DFT results

We ran DFT-r2SCAN on Hf3CoPd2Zn3 (space group P-62m) and found that its N(E_F) including spin-orbit coupling is 0.31 per eV per atom.
When C15H14BrNO4 (space group P1) is calculated with r²SCAN+rVV10, the n-type DOS effective mass is 5.7 m_0, the N_C (300 K) is 3.4e+20 per cm³, the energy offset of the second conduction band from the first is 0.05 eV, the hole effective mass m_h* is 7.4 m_0, the hole density-of-states effective mass is 6.9 m_0 and the valence band effective density of states N_v at room temperature is 4.6e+20 per cm³.
We ran r²SCAN+U on FePaF6 (space group Immm) and found that its splitting between the highest spin-up and highest spin-down valence states is 1.35 eV.
When FrRbTeF6 (space group P3) is calculated with DFT-HSE06, the calculated E_g is 6.17 eV.
We ran r²SCAN+rVV10 on La4BiSe3 (space group Pmmm) and found that its occupied Bi 6p band center relative to the Fermi level is -2.48 eV, its Se 4p orbital occupancy per atom is 4.5 and its occupied Se 4p band center relative to the Fermi level is -4.39 eV.
When YInWO6 (space group P42nm) is calculated with DFT-r2SCAN, the main component V_zz of the EFG tensor at Y is 6.69 ×10²¹ V/m², the asymmetry parameter of the electric field gradient at Y is 0.75, the main component V_zz of the EFG tensor at In is 2.83 ×10²¹ V/m², the asymmetry parameter of the electric field gradient at In is 0.88, the modulus of the indium nuclear quadrupole coupling e²Qq/h is 52.8 MHz and the highest In NQR frequency is 8.22 MHz.
When BaInBi3 (space group Pmn21) is calculated with r²SCAN+rVV10, the bare intraband plasma frequency ħω_p is 3.22 eV, the minimum unscreened plasma energy over polarizations is 2.75 eV, the lowest plasmon energy ħω_pl is 10.36 eV, the −Re(ε)/Im(ε) at a wavelength of 633 nm is 0.01, the solar absorptance of an opaque sample is 43 % and the daylight transmission at 10 nm thickness is 26 %.
When RbKPtSe2 (space group Imm2) is calculated with r²SCAN+rVV10 shifted to the HSE06 gap, the long-wavelength refractive index is 2.36, the ε_∞ is 5.58, the real part of the complex refractive index at 589 nm is 2.56, the long-wavelength birefringence is 0.658, the Δn(589 nm) is 0.871 and the absorption threshold for vertical transitions at α = 1 μm⁻¹ is 2.74 eV.